First-principles data

- rhombohedral Hf<sub>3</sub>Ge<sub>3</sub>N<sub>8</sub> (space group #146), neutral missing N atom (VN) (next to 1 Ge and 2 Hf), vs. pure elements, 28 atoms/cell: PBEsol ΔE<sub>f</sub> 2.8 eV